DFT results

La2NiO4 [I4/mmm] was studied in PBE (remark: doubtful: it includes the strain energy of another functional's geometry), where its formation energy from the elements equals -2.65 eV/atom.